Computed values

ferroelectric orthorhombic hafnium oxide, Zr<sub>Hf</sub>-Ti<sub>Hf</sub> associate, charge +1, spin 1/2, about C1 symmetry, nucleus: Zr with 7 O at 2.01 to 2.51 Å, part of the defect, 4.68 Å from the atom with the most spin by DD-PBE0 on HSE06 geometries (remark: not checked against measurements; a lower, rearranged state exists; the electron may be partly the host's own) -> quadrupolar coupling constant of ⁹¹Zr -42.5 MHz
bixbyite In2O3 (Ia-3), Zr on In's site next to interstitial O, charge 0, spin 1/2, on the In site with 6 O at a mean 2.19 Å, about C1 symmetry, nucleus: Zr with 7 O at 2.01 to 2.23 Å, part of the defect, 2.01 Å from the atom with the most spin by r2SCAN on HSE06 geometries (remark: this charge is never the stable one) -> quadrupolar coupling constant of ⁹¹Zr 41.8 MHz, Voronoi spin population of the atom -0.020 electrons
zircon (ZrSiO<sub>4</sub>), Al<sub>Si</sub>-Al<sub>Si</sub> associate, charge -1, spin 1/2, about Cs symmetry, nucleus: Zr with 8 O at 2.11 to 2.34 Å, 2.34 Å from the atom with the most spin by r2SCAN on HSE06 geometries (remark: this charge is never the stable one) -> quadrupolar coupling constant of ⁹¹Zr -17.7 MHz, Voronoi spin population of the atom -0.010 electrons
bixbyite yttrium oxide, H<sub>i</sub>-Zr<sub>Y</sub> associate, charge -1, spin 1/2, on the Y site with 6 O at a mean 2.28 Å, about C1 symmetry, nucleus: Zr with 6 O at 2.15 to 2.26 Å, part of the defect and with the most spin by PBEsol on HSE06 geometries (remark: not checked against measurements) -> quadrupolar coupling constant of ⁹¹Zr -34.2 MHz
HZO (HfZrO<sub>4</sub>) (Pc), V<sub>Hf</sub>-W<sub>Hf</sub> associate, polar orthorhombic phase, Hf and Zr in alternate (001) planes, charge -3, spin 1/2, about C1 symmetry, nucleus: Zr with 7 O at 2.03 to 2.26 Å, 3.42 Å from the atom with the most spin by r2SCAN on HSE06 geometries (remark: not checked against measurements; the sign means little, as η is near 1) -> quadrupolar coupling constant of ⁹¹Zr -22.1 MHz
m-zirconia, O<sub>i</sub>-Si<sub>Zr</sub> associate, charge +1, spin 1/2, about C1 symmetry, nucleus: Zr with 8 O at 2.04 to 2.71 Å, 2.71 Å from the atom with the most spin by DD-PBE0 on HSE06 geometries -> quadrupolar coupling constant of ⁹¹Zr -59.3 MHz, Voronoi spin population of the atom -0.003 electrons
hexagonal lanthanum oxide, V<sub>O</sub>-Zr<sub>La</sub> associate, charge +2, spin 1/2, on the O site with 4 La at a mean 2.39 Å, about C3v symmetry, nucleus: Zr with 6 O at 2.14 to 2.18 Å, part of the defect, 4.04 Å from the atom with the most spin by r2SCAN on HSE06 geometries (remark: not checked against measurements) -> quadrupolar coupling constant of ⁹¹Zr -36.2 MHz
sapphire (alumina), H<sub>i</sub>-Zr<sub>Al</sub> associate, charge -2, spin 1, about C3 symmetry, nucleus: Zr with 1 H at 1.78 Å and 6 O at 2.15 to 2.26 Å, part of the defect and with the most spin by DD-PBE0 on HSE06 geometries (remark: not checked against measurements) -> quadrupolar coupling constant of ⁹¹Zr 6.72 MHz
β-Ga2O3 (C2/m), Zr on Ga's site next to interstitial O, charge 0, spin 1/2, on the Ga site with 6 O at a mean 2.00 Å, about C1 symmetry, nucleus: Zr with 7 O at 2.05 to 2.24 Å, part of the defect, 2.08 Å from the atom with the most spin by r2SCAN on HSE06 geometries (remark: this charge is never the stable one) -> quadrupolar coupling constant of ⁹¹Zr -32.9 MHz, Voronoi spin population of the atom -0.013 electrons